DFT results

- CrFeMgO4 (P4_122, No. 91): r²SCAN+U bulk-to-shear modulus ratio 2.22, P-wave velocity V_P 8.26 km/s, shear wave velocity 4.38 km/s, average speed of sound 4.89 km/s, T_D 669 K, κ_min 2.0 W m⁻¹ K⁻¹